| Compound | System | Theory | Remark | Result |
|---|---|---|---|---|
| amorphous InGaZnO_x (In/Ga/Zn molar ratio 1/3/2) | nearest metal to an H on metal at an O vacancy holding one H (charge +1) | LAK ΔSCF on r2SCAN geometries | not checked against measurements; a learned potential made the glass; some sites include a lasting rearrangement of the glass | site-to-site variation (1σ) in the Ga 2p core-level shift across the 18 sites where the atom in question is Ga 0.26 eV |
| amorphous gallium zinc oxide with an atomic Ga:Zn ratio of 2:1 | nearest metal to an H on metal at an O vacancy holding two H (charge +2) | r2SCAN ΔSCF | not checked against measurements; a learned potential made the glass; most sites include a lasting rearrangement of the glass | site-to-site variation (1σ) in the Ga 2p core-level shift across the 7 sites where the atom in question is Ga 0.30 eV |
| amorphous In-Ga-Zn oxide (In:Ga:Zn = 1:1:4) | nearest metal to an H on metal at an O vacancy holding one H (charge +1) | r2SCAN ΔSCF | not checked against measurements; a learned potential made the glass; some sites include a lasting rearrangement of the glass | site-to-site variation (1σ) in the Ga 2p core-level shift across the 8 sites where the atom in question is Ga 0.18 eV; site-to-site variation (1σ) in the Zn 2p core-level shift across the 9 sites where the atom in question is Zn 0.27 eV |
| amorphous indium gallium oxide with an atomic In:Ga ratio of 1:1 | nearest metal to an H on metal at an O vacancy holding two H (charge +2) | HSE06 ΔSCF on r2SCAN geometries | not checked against measurements; a learned potential made the glass; some sites aren't minima in HSE06 | site-to-site variation (1σ) in the Ga 2p core-level shift across the 7 sites where the atom in question is Ga 0.31 eV |
| amorphous InGaZnO_x (In/Ga/Zn molar ratio 2/1/2) | nearest metal to an H on metal at interstitial H (charge -1) | LAK ΔSCF on r2SCAN geometries | not checked against measurements; a learned potential made the glass; some sites include a lasting rearrangement of the glass; most sites probably have a lower form | site-to-site variation (1σ) in the Ga 2p core-level shift across the 5 sites where the atom in question is Ga 0.17 eV; site-to-site variation (1σ) in the Zn 2p core-level shift across the 16 sites where the atom in question is Zn 0.34 eV |
| amorphous InGaZnO_x (In/Ga/Zn molar ratio 3/2/1) | nearest metal to an H on metal at interstitial H (charge -1) | r2SCAN ΔSCF | not checked against measurements; a learned potential made the glass; some sites include a lasting rearrangement of the glass; most sites probably have a lower form | site-to-site variation (1σ) in the Ga 2p core-level shift across the 9 sites where the atom in question is Ga 0.15 eV; site-to-site variation (1σ) in the Zn 2p core-level shift across the 7 sites where the atom in question is Zn 0.20 eV |
| amorphous indium gallium oxide with an atomic In:Ga ratio of 2:1 | nearest metal to an H on metal at interstitial H (charge -1) | r2SCAN ΔSCF | not checked against measurements; a learned potential made the glass; some sites aren't minima in HSE06; some sites include a lasting rearrangement of the glass; most sites probably have a lower form | site-to-site variation (1σ) in the Ga 2p core-level shift across the 11 sites where the atom in question is Ga 0.22 eV |
| low-density a-InGaZnO4 (ρ = 5.53 g/cm³) | nearest metal to an H on metal at an O vacancy holding one H (charge -1; with two electrons trapped on metals) | r2SCAN ΔSCF | not checked against measurements; a learned potential made the glass; some sites may ionize in a larger cell; some sites aren't minima in HSE06; some sites include a lasting rearrangement of the glass; most sites are probably less stable than at charge +1 | site-to-site variation (1σ) in the Ga 2p core-level shift across the 15 sites where the atom in question is Ga 0.34 eV |